Simulation summary

Q: What does PBEsol ΔSCF on r²SCAN geometries give for Li on Mg's site next to a vacancy of O in MgO in Fm-3m (charge -1, atom: Li with 5 O at 2.08 to 2.17 Å, part of the defect) (remark: such values missed their lab check, which had only other elements)?
A: The core-level Li 1s binding-energy shift (relative to Li on Mg's site at charge -1) is -0.30 eV.